## MoNiCu2 (P4mm), (110) surface, 3.7 Å film
r2SCAN results
mean distance to the nearest neighbour: 2.415 Å
distance between the film's outermost nuclei: 1.810 Å
shortest distance between two atoms: 2.392 Å

## Cu1 Fe2 S3(010) surface (Pnma, #62), 14.4 Å slab
r2SCAN results
mean distance to the nearest neighbour: 2.145 Å
distance between the film's outermost nuclei: 13.86 Å
shortest distance between two atoms: 2.112 Å